Task: estimate the r²SCAN shifted to the HSE06 gap result for Ag₂UO₂(SeO₃)₂ (P2₁/c).
Answer: refractive index in the long-wavelength limit 1.95, ε∞ 3.79, RI at 589 nm 2.00, optical anisotropy Δn in the long-wavelength limit 0.046, optical birefringence at 589 nm 0.041 and reciprocal dispersive power 20

Q: What does r²SCAN+rVV10 shifted to the HSE06 gap give for C₁₄H₁₂BClN₂O₂ (C2/m)?
A: The refractive index in the long-wavelength limit is 1.81, the ε∞ is 3.27, the RI at 589 nm is 1.87, the optical anisotropy Δn in the long-wavelength limit is 0.464, the optical birefringence at 589 nm is 0.532 and the reciprocal dispersive power is 19.

Task: estimate the r²SCAN+U+rVV10 shifted to the HSE06 gap result for NiPuCl₆ (C2/m).
Answer: refractive index in the long-wavelength limit 1.97, ε∞ 3.87, RI at 589 nm 2.06, optical anisotropy Δn in the long-wavelength limit 0.154, optical birefringence at 589 nm 0.222 and energy at which direct absorption first reaches 1 per micrometre 2.54 eV

Task: estimate the r²SCAN+rVV10 shifted to the HSE06 gap result for RbPuI₄ (C2/m).
Answer: refractive index in the long-wavelength limit 1.86, ε∞ 3.46, RI at 589 nm 1.91, optical anisotropy Δn in the long-wavelength limit 0.064, optical birefringence at 589 nm 0.073 and energy at which direct absorption first reaches 1 per micrometre 3.16 eV

Task: estimate the r²SCAN shifted to the HSE06 gap result for SrGaF₅ (P2₁2₁2₁).
Answer: refractive index in the long-wavelength limit 1.47, ε∞ 2.15, RI at 589 nm 1.47, optical anisotropy Δn in the long-wavelength limit 0.006, optical birefringence at 589 nm 0.006 and reciprocal dispersive power 110

Q: What does r²SCAN shifted to the HSE06 gap+SOC give for Sr2ZnBiAs (P21/m)?
A: The refractive index in the long-wavelength limit is 3.40, the ε∞ is 11.6, the RI at 589 nm is 3.56, the optical anisotropy Δn in the long-wavelength limit is 0.948, the optical birefringence at 589 nm is 0.785 and the energy at which direct absorption first reaches 1 per micrometre is 0.53 eV.

Task: estimate the r²SCAN shifted to the HSE06 gap result for TlFeNpO₆ (P3̄1c).
Answer: refractive index in the long-wavelength limit 2.40, ε∞ 5.77, RI at 589 nm 2.57, optical anisotropy Δn in the long-wavelength limit 0.211, optical birefringence at 589 nm 0.253 and energy at which direct absorption first reaches 1 per micrometre 2.68 eV

Task: estimate the r²SCAN shifted to the HSE06 gap result for Ag3AuF6 (P21/c).
Answer: refractive index in the long-wavelength limit 2.00, ε∞ 3.99, RI at 589 nm 2.35, optical anisotropy Δn in the long-wavelength limit 0.164, optical birefringence at 589 nm 0.280 and energy at which direct absorption first reaches 1 per micrometre 2.24 eV

Q: What does r²SCAN shifted to the HSE06 gap give for ZrO2 (P4/n)?
A: The refractive index in the long-wavelength limit is 2.19, the ε∞ is 4.81, the RI at 589 nm is 2.24, the optical anisotropy Δn in the long-wavelength limit is 0.003, the optical birefringence at 589 nm is 0.004 and the reciprocal dispersive power is 39.
In the lab, ZrO2 (baddeleyite, P21/c) shows a size of the birefringence of 0.07 (single crystal, at 589 nm). In the lab, ZrO2 (phase not stated) shows a refractive index of 2.2 (average index) and an electronic permittivity of 4.8 (from refractive index squared).

Task: estimate the r²SCAN+rVV10 shifted to the HSE06 gap result for C8H8OS2 (P21).
Answer: refractive index in the long-wavelength limit 1.88, ε∞ 3.53, RI at 589 nm 1.93, optical anisotropy Δn in the long-wavelength limit 0.225, optical birefringence at 589 nm 0.253 and reciprocal dispersive power 24

Task: estimate the r²SCAN shifted to the HSE06 gap result for Rb₅Nb₃OF₁₈ (I4cm).
Answer: refractive index in the long-wavelength limit 1.53, ε∞ 2.33, RI at 589 nm 1.54, optical anisotropy Δn in the long-wavelength limit 0.036, optical birefringence at 589 nm 0.040 and reciprocal dispersive power 59

Q: What does r²SCAN shifted to the HSE06 gap give for K₂RaTa₂O₇ (I4/mmm)?
A: The refractive index in the long-wavelength limit is 1.98, the ε∞ is 3.90, the RI at 589 nm is 2.02, the optical anisotropy Δn in the long-wavelength limit is 0.039, the optical birefringence at 589 nm is 0.038 and the reciprocal dispersive power is 31.